Within r2SCAN meta-GGA, KNa(OH)2 (I4/mcm) is found to have a net spin moment of 0.00 μB per atom.

PdSe2I6 (P-1) was studied in optB86b-vdW, where its net spin moment equals 0.00 μB per atom.

NaBeAs (P63/mmc) was studied in r²SCAN+rVV10, where its net spin moment equals 0.00 μB per atom.

Within r2SCAN meta-GGA, MnTi2S6 (P-3m1) (remark: the magnetic order is undecided) is found to have a net spin moment of 0.33 μB per atom.

WRu5Si4 (P4/mmm) was studied in r2SCAN meta-GGA, where its net spin moment equals 0.00 μB per atom.

Within r²SCAN+rVV10, RbNa2P (Pmmn) is found to have a net spin moment of 0.00 μB per atom.

La3Mn2Sb3O14 (R-3m) was studied in HSE06 hybrid DFT, where its net spin moment equals 0.00 μB per atom.

Within r2SCAN meta-GGA, Mn3CoSi4 (R3) is found to have a net spin moment of 0.78 μB per atom.

Within r2SCAN meta-GGA, Ca3AlSb3 (Pnma) is found to have a net spin moment of 0.00 μB per atom.

Within r2SCAN meta-GGA, Hf2InB (P63/mmc) is found to have a net spin moment of 0.00 μB per atom.

Within r2SCAN meta-GGA, Sr6Rh5O15 (R32) is found to have a net spin moment of 0.00 μB per atom.

Within r²SCAN+U, CoTiO3 (R3c) is found to have a net spin moment of 0.00 μB per atom.

Within r2SCAN meta-GGA, BaMg2(PO4)2 (P-3) is found to have a net spin moment of 0.00 μB per atom.

Within r2SCAN meta-GGA, SrY2Si3O10 (P-1) is found to have a net spin moment of 0.00 μB per atom.

BiSe2 (C2/m) was studied in rev-vdW-DF2, where its net spin moment equals 0.00 μB per atom.

Within r2SCAN meta-GGA, Sn2OF5 (C2/m) is found to have a net spin moment of 0.00 μB per atom.

Within revTPSS, ZrTa2C3 (P-3m1) is found to have a net spin moment of 0.00 μB per atom.

Within r2SCAN meta-GGA, cubic CaTiO3 is found to have a net spin moment of 0.00 μB per atom.

CsAlS2 (I4/mcm) was studied in r2SCAN meta-GGA, where its net spin moment equals 0.00 μB per atom.

β-K3AlF6 was studied in r2SCAN meta-GGA, where its net spin moment equals 0.00 μB per atom.

Li3Ni4Cu (Pmna) was studied in r2SCAN meta-GGA, where its net spin moment equals 0.16 μB per atom.

Sr2CaAsN (Imma) was studied in r²SCAN+rVV10, where its net spin moment equals 0.00 μB per atom.

H3PO4 (R3) was studied in r²SCAN+rVV10, where its net spin moment equals 0.00 μB per atom.

brownmillerite Sr2In2O5 (Ima2) was studied in r2SCAN meta-GGA, where its net spin moment equals 0.00 μB per atom.